With SevenNet-l3i5 (machine-learned potential), we obtain for HfZr2SnO8 (space group I-4) (remark: doubtful: the cell and its end members may not have kept one structure) a mixing enthalpy with respect to I41/a HfZrO₄ and I41/a ZrSnO₄ of -1.077 meV per atom.